Calculated properties

Task: estimate the r²SCAN (on a learned potential's structures, which DFT didn't relax again where its forces were small, with any size correction from that potential's own relaxations) result for AlTaO$_{4}$ (aluminium tantalate) [P2/c] (ion: H, by: interstitial, directions: 1).
Answer: interstitial H migration barrier along the lowest-energy path 1.222 eV

Q: What does the study of doping limits (r²SCAN+rVV10, against HSE06's band edges) give for AgAlGeSe$_{4}$ [I-4]?
A: The E$_{C}$ − E$_{F}$ at the n-type doping limit is 0.76 eV, the p-type doping limit above the VBM is 0.52 eV and the max(n-type doping limit below CBM, p-type doping limit above VBM) is 0.76 eV.